First-principles data

* rhombohedral InAlN2 (R-3m, no. 166), in the unit cell of ScAlN2: PBEsol shear modulus (Hill average) 167.1 GPa, Young's modulus (Hill average) 418.9 GPa, elastic constant C11 500.5 GPa, elastic constant C12 173.2 GPa, elastic constant C13 163.5 GPa